Calculated properties

We ran GGA-PBEsol on C2 Cd1 In1 Zr4 [P-6m2, no. 187] and found that its formation energy is -0.7 eV per atom.
When LaMoSbO6 [P312] is calculated with PBE0, the theoretical smallest direct gap is 2.468 eV.